* HfCu9In2 (R-3m): r2SCAN partial DOS of Hf 5d states at E$_F$ per eV and Hf atom 1.55, partial DOS of Cu 3d states at E$_F$ per eV and Cu atom 0.15, partial DOS of In 5s states at E$_F$ per eV and In atom 0.056, partial DOS of In 5p states at E$_F$ per eV and In atom 0.54
* intermetallic Ca$_3$Au$_4$Zn$_4$ (Immm): r2SCAN free-carrier plasma frequency 4.37 eV, Fermi-surface rms average of v$_F$ 5.96 ×10⁵ m/s, ρ·λ 17.1 ×10⁻¹⁶ Ω m², minimum plasma frequency 3.85 eV, max. plasma freq. 5.14 eV, ρ × λ (best axis) 12.7 ×10⁻¹⁶ Ω m²
* C$_{13}$H$_{13}$ClCuN$_2$O$_3$ (P$\bar{1}$): r2SCAN+rVV10 shifted to the HSE06 gap direct optical absorption onset E$_{onset}$ at 1 μm⁻¹ 3.81 eV, calculated E$_{onset}$ − E$_g$ 0.61 eV, direct optical absorption onset E$_{onset}$ at 10 μm⁻¹ 3.92 eV, direct optical absorption coefficient α at λ = 589 nm 0.00 per μm, maximum theoretical PV efficiency for a 0.5-micrometer-thick absorber (direct absorption only) 0.5 %
* Sc$_4$GeSeS$_2$ (P2/m): r2SCAN reflectivity at 450 nm 33 %, reflectivity at 550 nm 38 %, reflectivity at 633 nm 35 %, reflectivity at 650 nm 34 %
* Y$_2$Au$_2$GeSi (P3m1): r2SCAN shortest Au–Si bond length 2.53 angstrom, shortest Au–Ge bond length 2.55 angstrom, shortest Y–Ge bond length 3.00 angstrom, shortest Y–Si bond length 3.03 angstrom
* Cs2PdC2 (P-3m1): r2SCAN B$_0$ 32 GPa
* thallium actinium indium oxide TlAc$_2$InO$_6$ (P2$_1$/c): r2SCAN zz component of the Tl electric-field-gradient tensor in its principal axis system 3.65 ×10²¹ V/m², η of the EFG at Tl 0.85, zz component of the In electric-field-gradient tensor in its principal axis system 1.97 ×10²¹ V/m², η of the EFG at In 0.75, absolute value of eQV_zz/h at the indium nucleus 36.7 MHz, highest NQR transition frequency for In 5.84 MHz
* CsRb3K4Br8 (R-3m): HSE06 calculated SOC-corrected band gap 5.38 eV